Cd4GeSiO8 in No. 10, +2.4% biaxial strain in (010), no Poisson relaxation by GLLB-SC => hole effective mass (harmonic mean over directions) 2.236 m₀